Formula, Symmetry, System, Functional, Remark, Result
TiN(001)–monoclinic HfO2(010)–TiN(001) sandwich structure, -, Hf atom (bonded to 6 O at 1.97 to 2.48 Å and 1 N at 2.54 Å; bonded to the added O; 2.6 Å into the monoclinic HfO2(010) from the electrode's outer plane) at interstitial O (4.1 Å into the monoclinic HfO2(010) from the electrode's outer plane) in a stack, r2SCAN ΔSCF, "atoms' shifts narrowly missed their lab check; one small model of the interface; the stack has a lower, rebuilt form; includes a wider rearrangement of the stack; atoms move off their sites; a final state screened by an electron from the metal, up to 1 eV under the poorly screened one; the oxide's binding energies are probably too high", "Hf 4f binding-energy shift from gaseous HfF4 (Fermi-level reference for the solid, vacuum-level reference for the gas) -8.42 eV"
zinc-blende GaP, F-43m, "Hg(Ga) center, charge 0, spin 1/2, about Cs symmetry, nucleus: P with 4 Ga at 2.36 to 2.37 Å, 3.76 Å from the atom with the most spin, mean of 2 alike", r2SCAN on HSE06 geometries, probably depends on the cell's size; sensitive to the k-mesh; the isotropic part lacks core polarization, ³¹P isotropic hyperfine interaction a_iso 23.7 MHz; b(³¹P) (A∥ = a + 2b) 15.6 MHz
low-density amorphous InGaZnO4 (5.53 g/cm³), -, "O atom (bonded to 1 In and 2 Ga; 2.84 Å from the defect) at an O vacancy with one H 2.6 Å away (charge -1; as H on metal; the missing O was bonded to 2 In and 1 Zn; the metals nearest to the vacant site are In at 1.5 Å, In at 1.9 Å, Zn at 3.3 Å, Zn at 3.4 Å and Zn at 3.5 Å)", HSE06 on r2SCAN geometries, "such values missed their lab check; a learned potential made the glass; the structure isn't a minimum in HSE06; metals trap two of the electrons, and in HSE06 such forms are almost never as stable as charge +1", ¹⁷O quadrupole coupling C_Q (eQV_zz/h) 5.69 MHz
"H-transfer step from adsorbed CH3N(C)CHCHO to the Co(0001) surface, CH3N(C)CHCHO* → CH3N(C)CHCO* + H*", -, -, rev-vdW-DF2, this method missed its lab check, activation barrier relative to the adsorbed reactant 0.58 eV
Si-I, -, "Si(i)–Sb(Si), total spin moment of 0 μB in the +1 charge state and 1 μB in the 0 charge state, with a metastable structure in the +1 charge state", HISS, it has rearranged away from the named sites; such values missed their lab check, "PL FWHM (0 K, electron capture, initial charge +1) 0.06 eV; FWHM at 0 K of the luminescence from hole capture by a centre of charge 0 0.06 eV"
single N atom inserted into amorphous W2C, -, "one model cell, bottleneck saddle of the easiest infinite path, saddle neighbours W 1.88/1.96/2.15/2.16 Å, ZPE not included", PBEsol on rescaled r2SCAN geometries, "not checked against measurements; a most stable site has a host atom moved to another place, and a lower one may have been missed; the chain of hops may not join up in DFT; for H in metallic glasses such barriers are mostly above the measured ones; a learned potential made the glass", diffusion activation energy ED 2.11 eV
amorphous Al2O3 with 7.2 OH per nm², -, "band of the Al-O stretch of OH bonded to Al (mixed with the antisymmetric Al-O stretch of OH bonded to three Al; the 3rd highest in wavenumber of 3 such; one mode per cell), 1.1 nm² cell", r2SCAN+rVV10, "one small patch, and a learned potential made the glass", "average length of the stretching bonds 1.789 Å; k∥ (Cartesian, interatomic, along the bond) 13.5 eV/Å²"
amorphous In-Ga-Zn-O (In:Ga:Zn = 2:1:2), -, "O atom (bonded to 3 In and 1 Ga; 3.98 Å from the defect) at interstitial H (charge +1; as a hydroxyl; nearest metals In at 2.5 Å, In at 2.5 Å, In at 2.7 Å, Zn at 3.0 Å and In at 3.3 Å)", r2SCAN meta-GGA, "not checked against measurements; a learned potential made the glass; without the cell's charged background, about 0.2 eV higher per unit of positive charge; with the core hole its sign may differ", "initial-state contribution to the O 1s binding energy shift from the average over O atoms in the defect-free film -0.07 eV; O 1s BE shift (initial state only, same atom, defective minus pristine) 0.11 eV"
a Si vacancy with added 2 H near the interface of pseudomorphic Si0.75Ge0.25 on Si(001), -, 3.4 Å into the Si from interface 1, HSE06 hybrid DFT, one site in one model; shallow levels aren't counted, "q(EF = E_VBM), Si0.75Ge0.25 0.00 e; stable charge state for the Fermi level at the Si0.75Ge0.25 conduction band minimum -1 e"
F-covered α-quartz SiO2(0001) (9.7 F nm⁻²) with 1.4 HF nm⁻² adsorbed, -, "removal of one surface atom as SiF4(g), cell area 1.44 nm²", RPBE//r2SCAN+rVV10, "not checked against measurements; a rebuilt layer, which a real surface needn't reach; an upper bound", "E_removal (easiest site found, any ligands from the surface) 1.14 eV"
vitreous Ta2O5, -, "reaction Ta-O + CH3OH → Ta-OCH3 + H-O of one molecule with one Ta-O bond, breaking one 1.97 Å bond picked so that both TS and product lie low in energy, where the target Ta has 6 bonds to O and the outgoing O has 2 to Ta meeting at 171°", transition-state theory on r2SCAN+rVV10, not checked against measurements; a learned potential made the glass; other bonds change too; the attacked bond doesn't fully break; no tunnelling or back reaction, decadic logarithm of the kinetic prefactor in s⁻¹ with the zero-point vibrational term at 25 °C 15.2; decadic logarithm of the kinetic prefactor in s⁻¹ with the zero-point vibrational term at 400 °C 14.1; decadic logarithm of the kinetic prefactor in s⁻¹ with the zero-point vibrational term at 900 °C 13.8
aqueous-phase H2O2/HCl oxidation of the Si–Si bond in a SiH2F-SiH3 cluster representing silicon, -, "3 additional explicit water molecules, 1 M preassociated etchant, single-step oxidation", ωB97M-V/C-PCM//B3LYP-D4, this method missed its lab check; the change with temperature is unreliable, common logarithm of the transition-state theory (TST) rate per bond per second with 1 molar pre-associated etchant at 80 °C -3.7
(2×1) Si0.5Ge0.5(100) with one hydrogen atom chemisorbed on each atom of the surface dimers, -, "etch step (*GeH)(*Si)2Si(OH) + H2O(g) + H2O(g) → (*Si)2Si(OH)2 + *GeH2 + H2O(g) (H2O breaking the Si-Ge dimer bond, with a second H2O as the proton's relay), reacting Si initially bonded to O (1.66 Å), Si (2.35 Å), Si (2.36 Å) and Ge (2.47 Å), breaking the 2.47 Å bond, cell area 1.22 nm²", r2SCAN+rVV10, one random arrangement of the alloy, post-reaction outward dipole of the simulation cell minus that of the pre-reaction surface (any gas-phase product excluded) -0.03 e Å
Al3 V1, I4/mmm, "v(V)–N(i), D0_22 structure", LAK + defect scattering theory, "not checked against measurements; only the initial slope, as a whole at.% may add far less", direction-averaged residual resistivity per atomic percent in the dilute limit 180 μΩ cm per at.%
wurtzite AlN, -, "Zn(Al)–Hf(Al), charge +1, spin 1/2, about Cs symmetry, nucleus: Al with 4 N at 1.87 to 1.90 Å, 1.9 Å from the atom with the most spin", HSE06 hybrid DFT, -, ²⁷Al nuclear quadrupole coupling constant (NQCC) 4.76 MHz; nuclear quadrupole coupling asymmetry η 0.42; local spin population from Voronoi analysis -0.002 electrons; PAW-sphere s spin population of the atom -0.003 electrons; p-orbital spin population in the atom's PAW sphere -0.004 electrons; d contribution to the site's PAW-sphere spin magnetisation 0.003 electrons
cubic Y2O3, Ia-3, "Ca on Y's site next to F on O's site, charge +1, spin 1/2, on the Y site with 6 O at a mean 2.28 Å, about C1 symmetry, nucleus: O with 4 Y at 2.22 to 2.38 Å, 2.97 Å from the atom with the most spin", HSE06 hybrid DFT, -, ¹⁷O isotropic hyperfine coupling constant -7.74 MHz; uniaxial hyperfine constant b of the oxygen-17 nucleus (A∥ = a + 2b) -8.39 MHz; ¹⁷O quadrupolar coupling constant CQ 1.08 MHz; nuclear quadrupole coupling asymmetry η 0.64; local spin population from Voronoi analysis 0.047 electrons; PAW-sphere s spin population of the atom 0.001 electrons
rutile SnO2, P4_2/mnm, "C(O) center, total spin moment of 0 μB in the +6 charge state and 1 μB in the +5 charge state", HISS, it has rearranged away from the named sites; the same atoms are lower as another defect; one charge is never the lowest (negative U); an unsure charge correction; such values missed their lab check, "Franck-Condon photoionization energy for electron release from charge +5 2.99 eV; vertical PL energy, valence band hole captured by the defect at q = +5 1.06 eV"
"fluorinated monoclinic ZrO2(-111), with 18.0 F per nm²", -, "reaction Zr(NMe3)* + 4 F* → Zr vacancy + ZrF4(NMe3)(g) at a top Zr atom (originally bonded to 6 F; already out on the surface, 6.4 Å from its lattice site), in a rebuilt form of the surface, 1.33 nm² cell", r2SCAN+rVV10, "not checked against measurements; the surface has many rebuilt forms, and lower ones may exist; the surface is metastable, as it has a lower form", energy change on desorption of the etch product 3.14 eV
"threefold-coordinated Si atom bonded to one Ge, one O and one Si near the interface of SiO2 with Si0.5Ge0.5(001) pseudomorphically strained to Si", -, "0.7 Å into the Si0.5Ge0.5 from interface 2, total charge 0, reaction: Si• + H2 → Si-H + H", RPBE, one path at one site in one model; the same calculation in HSE06 missed its lab check, energy of the separated products relative to the separated reactants 1.46 eV
slab of GaN with Si3N4-covered polar faces, -, "N dangling bond (backed by two Si and one Ga) (charge +1; 1.3 Å into the amorphous Si3N4 from the interface at the Ga face (0001) of GaN; nearest its centre are N at 0.0 Å, Si at 1.7 Å and Si at 1.8 Å) in a stack", PBEsol on HSE06 geometries, atoms' shifts narrowly missed their lab check; one small model of the interface; includes a wider rearrangement of the stack, defect-induced initial-state ΔEB(N 1s) for one atom at a distance of 0.0 Å from the defect center -0.67 eV; defect-induced initial-state ΔEB(Si 2p) for one atom at a distance of 1.7 Å from the defect center 0.72 eV; defect-induced initial-state ΔEB(Si 2p) for one atom at a distance of 1.8 Å from the defect center 0.05 eV; defect-induced initial-state ΔEB(Ga 2p) for one atom at a distance of 2.0 Å from the defect center -0.13 eV; defect-induced initial-state ΔEB(N 1s) for one atom at a distance of 2.5 Å from the defect center 2.04 eV; defect-induced initial-state ΔEB(N 1s) for one atom at a distance of 2.7 Å from the defect center 2.65 eV
organosilicate glass (SiCOH) with CH3/Si = 1 (Si22C22O33H66 model), -, "one Cl2 molecule, static, min.-energy site, 1 cell, d(center–nearest atom) = 2.2 Å in pristine glass, min. contact d(Cl···O) = 2.58 Å", r2SCAN+rVV10, "the glass is a bond-switching model; for the intact gas, which may also react with the glass", net Bader charge on the molecule -0.06 e; intramolecular bond distance 2.004 Å; max. atomic displ. (host atoms) 1.81 Å; strain energy of the glass network 0.15 eV
inward diffusion of S at the Ta(110) surface, -, "1.6 S atoms/nm², from its most stable site on the surface to that up to 2.15 Å deep", rev-vdW-DF2 + harmonic transition-state theory, not checked against measurements; the saddle leads to a state with a displaced host atom, lg(k/s⁻¹) at 200 °C -23.1; lg(k/s⁻¹) at 300 °C -17.0; lg(k/s⁻¹) at 400 °C -12.6
CH3CH2OH(ads) → CH3CHOH(ads) + H(ads) on MeCp-covered Ir(111) (1.9 MeCp/nm²), -, A = 1.61 nm², harmonic transition-state theory on r2SCAN+rVV10//rev-vdW-DF2, the same calculation in rev-vdW-DF2 missed its lab check on clean surfaces' barriers, log10 of the forward rate constant in s⁻¹ at 200 °C 7.1; log10 of the forward rate constant in s⁻¹ at 300 °C 8.1; log10 of the forward rate constant in s⁻¹ at 400 °C 8.8; log10 of the backward rate constant in site⁻¹ s⁻¹ at 300 °C and unit coverages 5.5
reaction Ru(EtCp)2* → Ru(EtCp)* + (EtCp)* on Ru(10-15), -, -, r2SCAN+rVV10//rev-vdW-DF2, "the same calculation in rev-vdW-DF2 missed its lab check; an adsorbate's ring lies on the surface, and has nearly left its metal", activation barrier relative to the adsorbed reactant 0.08 eV